Computed values

Within r²SCAN+SOC, TiTa₃Nb₄Si₄ (space group C2/m) (remark: doubtful: the cell and its end members may not have kept one structure) is found to have an energy of mixing from NbTiSi and NbTaSi in the I4/mmm structure of -3.299 meV/atom.
Within r2SCAN, Ti₃TaNb₄Si₄ (space group C2/m) (remark: doubtful: the cell and its end members may not have kept one structure) is found to have an energy of mixing from NbTiSi and NbTaSi in the I4/mmm structure of -6.318 meV/atom.